formula; symmetry; case; functional; remark; result
monoclinic Ga2O3; -; (Ca_{Ga} + V_{Ga}) complex, Ga sites with 4 O ligands, mean bond length 1.84 Å, and 6 O ligands, mean bond length 2.00 Å, net spin moment 1 μB when the charge is +1 and 2 μB when it is 0; hybrid DFT (HSE06); "the same atoms are lower as another defect; the spin is unsure; may be a broken-symmetry spin state; the carrier's state changes on the way, so the curve is extrapolated; from an extrapolated curve; such barriers missed their lab check, and real ones can be far lower"; classical capture barrier from the configuration-coordinate curves (electron capture at charge +1) 0.74 eV
4H-SiC; -; (Al_{Si} + V_{C}) complex, on the hexagonal site of Si and the quasi-cubic site of C, magnetic moment 0 μB at charge -1 and 1 μB at charge -2, metastable configuration at charge -1; HISS; "the spin is unsure; a lower electronic state was found; such barriers missed their lab check, and real ones can be far lower"; "classical capture barrier from the configuration-coordinate curves (electron capture at charge -1) 0.05 eV; Marcus capture barrier (electron capture at charge -1) 0.05 eV"
diamond cubic Si; Fd-3m; Pt on Si's site next to interstitial Si, net spin 1 μB at charge +1 and 0 μB at charge 0; HISS; "it has rearranged away from the named sites; from an extrapolated curve; such barriers missed their lab check, and real ones can be far lower"; classical capture barrier from the configuration-coordinate curves (hole capture at charge 0) 0.00 eV
BN; F-43m; interstitial B, net spin 1 μB at charge +2 and 0 μB at charge +1; DD-r2SCAN; "one charge is never the lowest (negative U); one vibration describes it poorly; such barriers missed their lab check, and real ones can be far lower"; classical capture barrier from the configuration-coordinate curves (hole capture at charge +1) 0.11 eV
ordered Hf0.5Zr0.5O2; Pc, no. 7; (Si_{Hf} + V_{O}) complex, on the O sublattice with 2 Hf and 2 Zr neighbours, average bond length 2.19 Å, total magnetization 1 μB for q = +1 and 0 μB for q = 0, in a metastable structure at q = 0; HISS; "one charge is never the lowest (negative U); such barriers missed their lab check, and real ones can be far lower"; "classical capture barrier from the configuration-coordinate curves (electron capture at charge +1) 0.15 eV; Marcus capture barrier (electron capture at charge +1) 0.12 eV"
monoclinic ZrO2; -; Be_{Zr}, spin-polarized, total moment 0 μB at charge state 0 and 1 μB at charge state -1, not the lowest-energy structure but a metastable one at charge state 0; DD-r2SCAN; "it has rearranged away from the named sites; the same atoms are lower as another defect; a lower electronic state was found; one charge is never the lowest (negative U); the host also self-traps holes; such barriers missed their lab check, and real ones can be far lower"; classical capture barrier from the configuration-coordinate curves (hole capture at charge -1) 0.31 eV
cubic Y2O3; Ia-3; Bi on Y's site, on the Y site with 6 O neighbours at a mean 2.28 Å, net spin 1 μB at charge +1 and 0 μB at charge 0; DD-r2SCAN; "one charge is never the lowest (negative U); the host also self-traps holes; such barriers missed their lab check, and real ones can be far lower"; "classical capture barrier from the configuration-coordinate curves (hole capture at charge 0) 0.49 eV; Marcus capture barrier (hole capture at charge 0) 0.34 eV"
ferroelectric orthorhombic HfO2; -; W_{Hf}, net spin moment: 3 μB for charge -1, 2 μB for charge -2; HISS; "one charge is never the lowest (negative U); from an extrapolated curve; such barriers missed their lab check, and real ones can be far lower"; "classical capture barrier from the configuration-coordinate curves (electron capture at charge -1) 0.06 eV; Marcus capture barrier (electron capture at charge -1) 0.06 eV"
wurtzite GaN; P63mc, no. 186; (Mn_{Ga} + Sn_{Ga}) complex, net spin moment: 4 μB for charge +1, 5 μB for charge 0; HISS; such barriers missed their lab check, and real ones can be far lower; "classical capture barrier from the configuration-coordinate curves (electron capture at charge +1) 1.11 eV; Marcus capture barrier (electron capture at charge +1) 1.32 eV; classical capture barrier from the configuration-coordinate curves (hole capture at charge 0) 0.17 eV; Marcus capture barrier (hole capture at charge 0) 0.09 eV"
β-Si3N4; P63/m, no. 176; (C_{Si} + C_{Si}) complex, spin-polarized, total moment 0 μB at charge state 0 and 1 μB at charge state -1, not the lowest-energy structure but a metastable one at charge state 0; DFT (r2SCAN); "one charge is never the lowest (negative U); the pair isn't bound at some charges; such barriers missed their lab check, and real ones can be far lower"; "classical capture barrier from the configuration-coordinate curves (electron capture at charge 0) 1.63 eV; Marcus capture barrier (electron capture at charge 0) 1.02 eV; classical capture barrier from the configuration-coordinate curves (hole capture at charge -1) 0.70 eV; Marcus capture barrier (hole capture at charge -1) 0.65 eV"
wurtzite AlN; P63mc, no. 186; (B_{Al} + V_{N}) complex, net spin moment: 1 μB for charge +2, 0 μB for charge +1; DFT (r2SCAN); such barriers missed their lab check, and real ones can be far lower; "classical capture barrier from the configuration-coordinate curves (electron capture at charge +2) 2.13 eV; Marcus capture barrier (electron capture at charge +2) 1.92 eV; classical capture barrier from the configuration-coordinate curves (hole capture at charge +1) 0.00 eV; Marcus capture barrier (hole capture at charge +1) 0.01 eV"
bixbyite In2O3; Ia-3; Co on In's site, on the In site with 6 O neighbours at a mean 2.18 Å, net spin 1 μB at charge +1 and 2 μB at charge 0, in a metastable form at charge 0; DD-r2SCAN; "a lower electronic state was found; from an extrapolated curve; such barriers missed their lab check, and real ones can be far lower"; classical capture barrier from the configuration-coordinate curves (electron capture at charge +1) 0.28 eV
hexagonal La2O3; P-3m1; C on O's site, net spin 1 μB at charge +1 and 2 μB at charge 0, in a metastable form at charge +1; DFT (r2SCAN); "one charge is never the lowest (negative U); a lower electronic state was found; the host also self-traps holes; such barriers missed their lab check, and real ones can be far lower"; "classical capture barrier from the configuration-coordinate curves (hole capture at charge 0) 0.12 eV; Marcus capture barrier (hole capture at charge 0) 0.10 eV"
alpha-quartz SiO2; P3221; Al on Si's site next to interstitial H, net spin 0 μB at charge 0 and 1 μB at charge -1; hybrid DFT (HSE06); "one charge is never the lowest (negative U); one vibration describes it poorly; from an extrapolated curve; such barriers missed their lab check, and real ones can be far lower"; "classical capture barrier from the configuration-coordinate curves (electron capture at charge 0) 1.01 eV; Marcus capture barrier (electron capture at charge 0) 0.87 eV"
zincblende GaAs; F-43m, no. 216; (Sn_{Ga} + V_{As}) complex, net spin moment: 0 μB for charge 0, 1 μB for charge -1; DD-r2SCAN; "the same atoms are lower as another defect; such barriers missed their lab check, and real ones can be far lower"; "classical capture barrier from the configuration-coordinate curves (electron capture at charge 0) 0.02 eV; Marcus capture barrier (electron capture at charge 0) 0.01 eV"
rutile SnO2; -; N_{O}, net spin moment: 2 μB for charge +3, 1 μB for charge +2; hybrid DFT (HSE06); "it has rearranged away from the named sites; one charge is never the lowest (negative U); from an extrapolated curve; such barriers missed their lab check, and real ones can be far lower"; classical capture barrier from the configuration-coordinate curves (electron capture at charge +3) 0.04 eV